Calculated properties

Ti6Ta2Mo(11-20) surface in P-3, 15.7 Å thin film
functional: r2SCAN-L
density of states within about 0.2 eV of the Fermi level: 1.193 states/eV per atom

TiPtGa in P63/mmc, (11-20) surface, 4.4 Å film
functional: PBEsol
density of states within about 0.2 eV of the Fermi level: 0.979 states/eV per atom

Ba6Mg5Ag(010) surface in Cmmm, 9.0 Å thin film
functional: r2SCAN+SOC
remark: doubtful
density of states within about 0.2 eV of the Fermi level: 1.145 states/eV per atom

Pt5NiGe4 in Amm2, (010) surface, 6.9 Å film
functional: HSE06
remark: doubtful
density of states within about 0.2 eV of the Fermi level: 0.316 states/eV per atom

Fe3Si4 in C2/m
functional: LDA+SOC
density of states within about 0.2 eV of the Fermi level: 0.985 states/eV per atom
largest spin moment on one atom: 0.899 μB
largest orbital moment on one atom, in size: 0.037 μB

TaVB4 in P6/mmm, (11-20) surface, 7.6 Å film
functional: HSE06
density of states within about 0.2 eV of the Fermi level: 0.203 states/eV per atom

BaCaSb in P4/nmm
functional: PBEsol
density of states within about 0.2 eV of the Fermi level: 1.603 states/eV per atom
shear modulus (Hill average): 7.37 GPa
Young's modulus (Hill average): 20.44 GPa
elastic constant C11: 46.26 GPa
elastic constant C12: 20.65 GPa
elastic constant C13: 21.03 GPa

HfTa2Nb2(11-20) surface in R-3m, 11.7 Å thin film
functional: BEEF-vdW
density of states within about 0.2 eV of the Fermi level: 1.478 states/eV per atom

Mg4RhNi(100) surface in I422, 12.4 Å thin film
functional: r2SCAN+rVV10
remark: doubtful
density of states within about 0.2 eV of the Fermi level: 0.401 states/eV per atom

LaIrRhAs2(100) surface in P4/nmm, 6.5 Å thin film
functional: r2SCAN+D3(BJ)-ATM+SOC
density of states within about 0.2 eV of the Fermi level: 0.633 states/eV per atom

CaMg5Sn6, (010) film, about 14 Å thick ({110} on the underlying tetragonal axes), with Zn for the outermost Mg
functional: PBEsol
remark: doubtful
density of states within about 0.2 eV of the Fermi level: 0.420 states/eV per atom

Sr3Cu4Al2 in C2/m
functional: r²SCAN
density of states within about 0.2 eV of the Fermi level: 0.501 states/eV per atom

Ta3Al, (010) slab, about 10 Å thick, orientation given in the ordered crystal's axes, with silicon in place of the outermost aluminum
functional: HSE12
density of states within about 0.2 eV of the Fermi level: 0.426 states/eV per atom

dititanium carbide (Ti2C), (100) slab, approximately 10 Å thick, with Ta on the outermost Ti sites
functional: HISS
density of states within about 0.2 eV of the Fermi level: 0.362 states/eV per atom

Ba3Ag2Sn2 in C2/m
functional: PBEsol
density of states within about 0.2 eV of the Fermi level: 0.609 states/eV per atom

AgAuSn(110) surface in F-43m, 13.6 Å thin film
functional: r²SCAN
density of states within about 0.2 eV of the Fermi level: 0.433 states/eV per atom

Ni4Zn3Ge(100) surface in I4/mmm, 9.6 Å thin film
functional: r²SCAN
density of states within about 0.2 eV of the Fermi level: 0.515 states/eV per atom

Fe3Ir in Pmmn
functional: LDA
density of states within about 0.2 eV of the Fermi level: 1.253 states/eV per atom
largest spin moment on one atom: 0.000 μB

TiMo(100) surface in Pmmn, 4.4 Å thin film
functional: PBEsol
density of states within about 0.2 eV of the Fermi level: 1.500 states/eV per atom

Mg2Y2Cu(100) surface in Ibam, 12.7 Å thin film
functional: r2SCAN+D3(BJ)+SOC
density of states within about 0.2 eV of the Fermi level: 0.879 states/eV per atom

Ca4ZrPd5, (110) slab, film thickness ~10 Å, {110}-oriented with respect to the parent cubic axes
functional: SG4
remark: doubtful
density of states within about 0.2 eV of the Fermi level: 0.541 states/eV per atom

IrPt3 in Pm-3m
functional: PBEsol
density of states within about 0.2 eV of the Fermi level: 1.484 states/eV per atom
mean Fermi velocity: 3.795 10⁵ m/s

ZrRh5Al4(110) surface in P4/mmm, 8.4 Å thin film
functional: r²SCAN
density of states within about 0.2 eV of the Fermi level: 0.522 states/eV per atom

TiMoAl4, (001) slab, ~12 Å thick ({001} of the parent tetragonal lattice), outermost Ti replaced by Cu
functional: HSE06
density of states within about 0.2 eV of the Fermi level: 0.555 states/eV per atom